Calculated properties

DFT-PBEsol predicts that P-substituted zinc blende AlN (4.17% of anion sites) (variable-cell relaxation to zero stress, Al$_{48}$P$_2$N$_{46}$ supercell) (remark: not checked against measurements) has an a-axis lattice parameter of 4.420 Å.
binary-encounter-Bethe (BEB) theory on G0W0 levels//ωB97X-D3(BJ) predicts that gaseous InCl(NMe2) (name: chloro(dimethylamido)indium) (remark: not checked against measurements) has a total electron ionization cross section at 70 eV of 16.9 Å², a total electron ionization cross section at 100 eV of 16.3 Å², a total electron ionization cross section at 200 eV of 12.9 Å², a total electron ionization cross section at 500 eV of 7.68 Å² and a total electron ionization cross section at 1000 eV of 4.69 Å².